compound	space group	system	theory	remark	result	experiment
tetragonal HfO2	-	(100) face, 9.0 Å slab	PBE	-	ionization potential (IP) 5.0 eV	-
orthorhombic RuSe2	Pnnm	iodine substituting for selenium, doped with 25% iodine	PBE	-	lattice parameter along the a axis 5.250 angstrom; unit-cell parameter b 6.169 angstrom; c-axis lattice parameter 3.856 angstrom; doped-site bond distance d_avg, averaged over the 4 nearest neighbours 2.746 angstrom; atomic volume change ΔΩ/Ω0 11.51 %	-
D0a TaNi3	-	(100) face, 8.5 Å slab	PBE	-	DOS within ~0.2 eV of EF 0.710 states/eV per atom	-
BiF3	Pnma	(010) surface, 3.6 Å film	PBEsol	-	ionization potential (IP) 8.2 eV	-
TeSe11	C2	-	LDA	doubtful	direction-averaged hole mass mh (harmonic mean) 0.357 mₑ	-
Ti2AlC MAX phase	P63/mmc	-	LDA	-	DOS within ~0.4 eV of EF 0.398 states/eV per atom	-
orthorhombic HfTa2Nb2C5	Imm2	-	PBEsol	-	formation energy -0.7 eV atom⁻¹	-
trigonal AlBN2	P3m1	scandium substituting for aluminum (site 1 of 2), biaxially strained by -2% in the ordered crystal's own (0001) plane, 1 out of 8	HSE06	-	calculated widest DOS gap near the Fermi level EF 4.134 eV; calculated energy of the lowest unoccupied state relative to the highest occupied state 4.134 eV	-
orthorhombic InGa2P3	Imm2	(010) face, 11.8 Å slab	HSE06@PBE	-	electron affinity (EA) 4.2 eV	-
CdP2SnS6	R-3	sheet, 2 layers	HSE06@PBE	-	calculated VBM–CBM gap 2.3 eV	-
orthorhombic ordered In0.5Ga0.5P	Pmn2_1	(100) face, 10.0 Å slab	PBE+D3(BJ)	-	ionization potential (IP) 5.2 eV	-
hexagonal Laves phase CaMg2	-	(10-10) face, 16.2 Å slab	PBEsol	-	surface energy per unit area 0.7 J m-2	-
LiZn5	P-62m	-	WC	doubtful: it includes the strain energy of another functional's geometry	mixing enthalpy (reference states: Li and Zn, both in space group P63/mmc) -120.7 meV atom⁻¹	-
monoclinic Hf2TiS6	C2/m	2D form, 2-layer stack	r²SCAN+D3(BJ)	-	electron affinity (EA) 5.6 eV	-
CaF2	Fm-3m	-	PBE	-	calculated VBM–CBM gap 7.5 eV	band gap = 11.8 eV (indirect)
triclinic ordered NbAs0.875P0.125	P1	-	PBE	-	formation energy -0.7 eV atom⁻¹	-
orthorhombic Cs2TeSe2	Cmc2_1	-	MACE-MPA-0 (machine-learned potential)	-	arithmetic mean of the Voigt and Reuss shear moduli 5.75 GPa; E_VRH 14.77 GPa; maximum zone-centre vibrational frequency of the computational cell 203.4 cm⁻¹; mixing enthalpy with respect to Cc Cs2Te3 and Cc Cs2Se3 -30.86 meV atom⁻¹; ν (Hill average) 0.285; longitudinal acoustic velocity (polycrystalline average) 2.101 km/s	-
hexagonal TaSnS2	P6_3/mmc	-	PW91	-	DOS within ~0.4 eV of EF 0.314 states/eV per atom	-
tetragonal ZrTiCoSi2	I-4m2	-	PBEsol	-	DOS within ~0.4 eV of EF 0.859 states/eV per atom; spin polarisation near the Fermi level 19.82 %; maximum site-projected spin moment 0.605 μ_B	-
LiAlH4	P-43m	Cd substituting for Al, 1 in 8	PBEsol	-	total magnetic moment per cell 1 μ_B; maximum site-projected spin moment 0.069 μ_B	-
monoclinic Cd2AlGa3Se8	C2	-	LDA	-	direction-averaged hole mass mh (harmonic mean) 0.325 mₑ	-
rhombohedral ordered CaSe0.5Te0.5	R3m	-	rev-vdW-DF2	-	calculated minimum direct energy gap 2.474 eV	-
CoNiCu	P3m1	-	PBEsol	-	lattice parameter along the a axis 2.463 angstrom; c-axis lattice parameter 6.100 angstrom	-
TaWS4	-	lanthanum substituting for tantalum in a sheet, substituted fraction x = 1/6	MACE-MPA-0 (machine-learned potential)	-	energy of substitution 0.6 eV	-